First-principles data

compound & symmetry & case & functional & remark & result \\
\hline
SrCuO$_{2}$ & Cmcm & manganese-on-copper substitution (Mn$_{Cu}$), 1 in 8 & PBEsol & doubtful & spin polarisation in the vicinity of the Fermi level -5.07 %; total spin magnetic moment of the cell 3.752 μB \\
Heusler HfCo$_{2}$Sn & - & - & r2SCAN & doubtful & spin polarisation in the vicinity of the Fermi level 70.12 % \\
Ti4CrCN4 & C2/m & - & r2SCAN & not the ground state & spin polarisation in the vicinity of the Fermi level 6.61 %; max. atomic spin moment m$_{s}$ 2.386 μB \\
La4Ni3O8 & I4/mmm & Se substituting for Ni (site 2 of 2), 1 in 6 & v2-sregTM & doubtful & spin polarisation in the vicinity of the Fermi level 19.59 % \\
zeta′-Au$_{5}$Sn & - & cobalt-on-tin substitution (Co$_{Sn}$), 1 in 4 & rev-vdW-DF2 & - & spin polarisation in the vicinity of the Fermi level -25.67 %; total spin magnetic moment of the cell 1.985 μB; max. atomic spin moment m$_{s}$ 1.856 μB \\
FePd$_{3}$Cu & Cmcm & (110)-oriented surface, 7.6 Å film & r2SCAN+rVV10 & doubtful & spin polarisation in the vicinity of the Fermi level -37.91 % \\
ErPdAsP & P4/nmm & (100)-oriented surface, 3.9 Å film & EV93 & - & spin polarisation in the vicinity of the Fermi level -79.18 %; max. atomic spin moment m$_{s}$ 2.523 μB \\
MnRu$_{4}$FeGa$_{2}$ & P4/mmm & zinc-on-gallium substitution (Zn$_{Ga}$) (site 1 of 2), 1 in 8 & r2SCAN & doubtful: the average over energy may be far from the value at the Fermi level itself, and can even change the other way & spin polarisation in the vicinity of the Fermi level 59.54 % \\
Zr$_{2}$TiZn$_{3}$ & - & (101) surface slab, about 12 Å thick ({310} on the underlying cubic axes), with Mg for the outermost Zn & PBEsol & - & spin polarisation in the vicinity of the Fermi level -12.82 %; max. atomic spin moment m$_{s}$ 0.426 μB \\
Hf2Ni4ZnGa & - & (10-10) film, about 10 Å thick, with Co for the outermost Ni & r2SCAN & - & spin polarisation in the vicinity of the Fermi level -16.80 %; max. atomic spin moment m$_{s}$ 1.614 μB \\
Mn$_{2}$Ge & Fmmm & - & r2SCAN & - & spin polarisation in the vicinity of the Fermi level -41.67 %; max. atomic spin moment m$_{s}$ 3.942 μB \\
CoNi$_{2}$ & I4$_{1}$/amd & (001)-oriented surface, 10.3 Å film & BEEF-vdW & doubtful & spin polarisation in the vicinity of the Fermi level -73.62 % \\
Ca2MgAg4Al3 & P-4m2 & Ti substituting for Ca, 25% Ti & MS-PBEl & doubtful: the run may have ended in a false, metastable or unconverged electronic or spin state & spin polarisation in the vicinity of the Fermi level -0.15 %; total spin magnetic moment of the cell 0.137 μB; max. atomic spin moment m$_{s}$ 0.139 μB \\
ordered Hf$_{0.5}$Ti$_{0.5}$VSe$_{4}$ & - & neutral hafnium on the vanadium site (Hf$_{V}$) in a sheet, 36-atom cell & HSE06 & doubtful & spin polarisation in the vicinity of the Fermi level 40.80 %; total spin magnetic moment of the cell 6.964 μB; max. atomic spin moment m$_{s}$ 1.618 μB \\
BaLaFeNbO$_{6}$ & I-4 & sulfur-on-oxygen substitution (S$_{O}$) (6-fold site), 1 in 24 & r2SCAN & - & spin polarisation in the vicinity of the Fermi level -99.51 %; total spin magnetic moment of the cell 16 μB \\
CrPt$_{4}$Cu$_{3}$ & C2/m & palladium-on-copper substitution (Pd$_{Cu}$) (next to 4 Cr and 8 Pt), 1 in 12 & r2SCAN & doubtful: the average over energy may be far from the value at the Fermi level itself, and can even change the other way & spin polarisation in the vicinity of the Fermi level 26.21 % \\
MgSc$_{3}$S & Pm-3m & iron-on-magnesium substitution (Fe$_{Mg}$), 1 in 8 & HISS & - & spin polarisation in the vicinity of the Fermi level 3.88 %; total spin magnetic moment of the cell 0.862 μB; max. atomic spin moment m$_{s}$ 3.915 μB \\
CoSeBr & Pmmn & - & r2SCAN+rVV10 & doubtful & spin polarisation in the vicinity of the Fermi level 38.74 % \\
rhombohedral LaNiO$_{3}$ & - & hydrogen-on-oxygen substitution (H$_{O}$), 1 in 24 & HSE06 & - & spin polarisation in the vicinity of the Fermi level 100 % \\
MnPt$_{2}$Zn$_{8}$ & Immm & (010)-oriented surface, 10.5 Å film & r2SCAN & not the ground state; doubtful & spin polarisation in the vicinity of the Fermi level -5.73 % \\
TiAg$_{2}$Al & P4/mmm & (110)-oriented surface, 6.3 Å film & HSE06 & - & spin polarisation in the vicinity of the Fermi level 24.25 %; max. atomic spin moment m$_{s}$ 1.577 μB \\
FePt$_{2}$ & P6$_{3}$/mmc & (11-20)-oriented surface, 8.6 Å film & HSE06 & doubtful & spin polarisation in the vicinity of the Fermi level -28.05 % \\
ErFe2B2 & I4/mmm, tetragonal & - & PBEsol & - & spin polarisation in the vicinity of the Fermi level -78.14 %; max. atomic spin moment m$_{s}$ 2.632 μB \\
Y$_{4}$PdCu$_{2}$Zn & - & (11-20) surface slab, about 7 Å thick ({110} on the underlying cubic axes), with Li for the outermost Cu & PBEsol & - & spin polarisation in the vicinity of the Fermi level 12.91 %; max. atomic spin moment m$_{s}$ 0.086 μB \\
HfZrVSe6 & R3 & - & MS-B86bl & - & spin polarisation in the vicinity of the Fermi level 70.80 %; max. atomic spin moment m$_{s}$ 1.518 μB \\
SrPdMnGe$_{2}$ & I-4m2 & neutral manganese on the palladium site (Mn$_{Pd}$), 25-atom cell & mBEEF & doubtful: the run may have ended in a false, metastable or unconverged electronic or spin state & spin polarisation in the vicinity of the Fermi level 16.21 %; total spin magnetic moment of the cell 22.57 μB \\
calcite-type TiBO3 & R-3c & neutral O vacancy, 40-atom cell & r2SCAN & - & spin polarisation in the vicinity of the Fermi level 99.00 %; total spin magnetic moment of the cell 8 μB; max. atomic spin moment m$_{s}$ 0.823 μB \\
Y$_{2}$FeGa$_{6}$ & Fm-3m & (111)-oriented surface, 9.9 Å film & HSE06 & doubtful & spin polarisation in the vicinity of the Fermi level 7.46 % \\
Cu3Au-type MnPd$_{3}$ & - & (111)-oriented surface, 11.1 Å film & LDA & - & spin polarisation in the vicinity of the Fermi level -6.51 %; max. atomic spin moment m$_{s}$ 3.926 μB \\
Hf$_{2}$Co$_{2}$Au & P4/mbm & (100)-oriented surface, 3.5 Å film & HSE06 & doubtful & spin polarisation in the vicinity of the Fermi level 18.65 % \\
BiNiF$_{6}$ & R-3 & - & r2SCAN+rVV10 & doubtful & spin polarisation in the vicinity of the Fermi level -26.29 % \\
CuAl$_{2}$O$_{4}$ spinel & - & iridium-on-aluminum substitution (Ir$_{Al}$), 25% Ir & r2SCAN & - & spin polarisation in the vicinity of the Fermi level -79.32 %; total spin magnetic moment of the cell 2 μB; max. atomic spin moment m$_{s}$ 0.518 μB \\